Simulation summary

With r2SCAN, we obtain for BaCoN (space group Pnma) a bulk modulus K of 61 GPa.
Calculations on the InAlTe2 (3 1 0) surface (space group I4/mcm) with r2SCAN+rVV10 yield a specific surface energy of 0.34 J/m^2.
With r2SCAN+rVV10, we obtain for wurtzite HgTe (space group P63mc) a calculated electronic band gap of 0.00 eV. Measurements on HgTe (F-43m) find a band gap of 0.0 eV (300 K).
Calculations on ZnAl4P4S (space group R3m) (temperature: 300, grain: 20) with Boltzmann equation in PET-MAD, on a structure that the potential relaxed and DFT didn't yield a κC/(κP + κC) at 300 K (phonon BTE, ML potential) of 1.01 %, a four-phonon scattering fraction for heat-carrying phonons at 300 K (BTE, MLIP) of 9.9 %, a Λ50 at 300 K (phonon BTE, MLIP) of 75.2 nm, a κ_lat (a axis, 300 K, MLIP-BTE) of 30.61 W/mK, a MLIP-BTE κl ∥ b at 300 K of 30.61 W/mK and a MLIP-based BTE lattice thermal conductivity along c at 300 K of 13.18 W/mK.
With r2SCAN, we obtain for the (213) surface of LuIrSi3 (space group I4mm) a specific surface energy of 1.38 J/m^2.
Calculations on BaTeF (space group P4/nmm) with r2SCAN, from the optical spectrum yield a conduction-electron plasma energy of 5.08 eV.
With r2SCAN, we obtain for MgZrSb2O8 (space group Immm) a shear elastic modulus of 97 GPa and an elastic modulus of 248 GPa.
With r2SCAN+rVV10, we obtain for RbO2 (space group I4/mmm) a total magnetic moment per atom of 0.00 Bohr magnetons per atom.
With r2SCAN, we obtain for Na12HfO6 (space group R-3) a formation enthalpy of -1.45 eV/atom.
Calculations on Cu2MoO4 (space group C2/c) with r2SCAN+U yield a V/N of 12.5 Å^3/atom.
With r2SCAN+rVV10, we obtain for CsBr2Cl5 (space group P-1) a formation enthalpy of -0.70 eV/atom.
With r2SCAN+rVV10, we obtain for NaLiTe (space group Pnma) a formation enthalpy of -1.17 eV/atom.
Calculations on CsSnBi (space group Imm2) with r2SCAN yield a ρ_calc of 5.80 g/cc, a signed distance to the hull of all other phases (positive above) of -2 meV per atom and an energy of cohesion of 2.45 eV/atom.
With r2SCAN+rVV10, we obtain for Zr(TeO3)2 (space group P2_1/c) a ρ_calc of 4.88 g/cc, a signed distance to the hull of all other phases (positive above) of 43 meV per atom and an energy of cohesion of 5.10 eV/atom.
Calculations on Hg5Al2Te8 (space group I-4m2) with r2SCAN yield a total magnetic moment per atom of 0.00 Bohr magnetons per atom.
With r2SCAN, we obtain for orthorhombic YF3 (space group Pnma) a lattice contribution to the thermal conductivity at 300 K, maximized over direction (Boltzmann equation, r2SCAN functional) of 4.98 W/mK.
Calculations on CaAlAsO4 (space group Ccc2) with r2SCAN yield a total magnetic moment per atom of 0.00 Bohr magnetons per atom.
With r2SCAN, intrinsic part, bands filled at 300 K, we obtain for Pd2Pt (space group Immm) a r2SCAN spin Hall conductivity with spin polarization parallel to the spin current of 558 ħ/e S/cm and a spin Hall conductivity (r2SCAN) of 1261 ħ/e S/cm.
Calculations on PbInTeI (space group R3m) with HSE06 yield a calculated electronic band gap of 0.71 eV.
Calculations on CdAlSiAs3 (space group P2_1) with r2SCAN yield a formation enthalpy of -0.33 eV/atom.
With r2SCAN+rVV10, we obtain for Ge5SbTe4 (space group I4/mmm) a total magnetic moment per atom of 0.00 Bohr magnetons per atom.
Calculations on the K5MnZrNbO5F6 (1 1 1) surface (space group P-42_1m) with r2SCAN+rVV10 yield a specific surface energy of 0.82 J/m^2.
With AMSET without the carriers' screening of phonons (r2SCAN's bands fitted to HSE06's, with spin-orbit coupling), we obtain for Se8S (space group C2) a μe (AMSET, 600 K) of 70 cm2/V·s, an n-type PF_max at 600 K calculated with AMSET of 5.9 μW/(cm K²), a thermoelectric power from AMSET for 10¹⁹ electrons/cm³ at 600 K of -251 μV/K, a peak n-type ZT at 600 K with an assumed lattice thermal conductivity of 0.30, a second-best-axis μn at 600 K computed with AMSET of 55 cm2/V·s and a Fröhlich scattering rate for electrons in the pristine material at 600 K of 34.3 per ps.
With G0W0@r2SCAN (with r2SCAN's spin-orbit coupling added), we obtain for rhombohedral KNbO3 a calculated direct bandgap Eg,dir (G0W0 with SOC) of 4.70 eV and a calculated G₀W₀+SOC gap difference Eg(direct) − Eg(fundamental) of 0.92 eV.
Calculations on SrPt4As6 (space group C2/c) with r2SCAN yield a lattice contribution to the thermal conductivity at 300 K, maximized over direction (Boltzmann equation, r2SCAN functional) of 10.07 W/mK.
Calculations on the KSbSeS (3 1 0) surface (space group Cc) with r2SCAN+rVV10 (remark: may be polar) yield a specific surface energy of 0.29 J/m^2.
Calculations on Tl2TiO3 (space group Pnma) with r2SCAN+U yield a bulk modulus K of 29 GPa.
With phonons alone in r2SCAN, at 300 K, we obtain for Nb2CH (space group P-3m1) (spin-orbit: if heavy) a phonon contribution to the electrical resistivity at 300 K at the r2SCAN level, with any spin-orbit coupling (SOC) correction included of 12.69 μΩ-cm and a conduction-electron mean free path at 300 K calculated with r2SCAN plus any correction for spin-orbit interaction of 9.3 nm.
With r2SCAN, we obtain for the Ni2Cu3Zn4Ga (1 1 0) surface (space group P4/mmm) (spin polarisation off) a specific surface energy of 1.39 J/m^2.
With Boltzmann equation in PET-MAD, on a structure that the potential relaxed and DFT didn't, we obtain for Ba7Ru2O12 (space group P321) (temperature: 300) a κC/(κP + κC) at 300 K (phonon BTE, ML potential) of 23.44 %, a four-phonon scattering fraction for heat-carrying phonons at 300 K (BTE, MLIP) of 3.0 %, a Λ50 at 300 K (phonon BTE, MLIP) of 49.1 nm, a κ_lat (a axis, 300 K, MLIP-BTE) of 1.62 W/mK, a MLIP-BTE κl ∥ b at 300 K of 1.62 W/mK and a MLIP-based BTE lattice thermal conductivity along c at 300 K of 1.44 W/mK.
Calculations on ScHf4Tc3O (space group P4/mmm) with r2SCAN yield a ρ_calc of 11.82 g/cc, a signed distance to the hull of all other phases (positive above) of 20 meV per atom, an energy of cohesion of 6.72 eV/atom and a N(EF) of 0.67 per eV per atom.
With r2SCAN, we obtain for herzenbergite (SnS) a formation enthalpy of -0.49 eV/atom. In experiments on it, the formation enthalpy is -100 kJ/mol (298 K).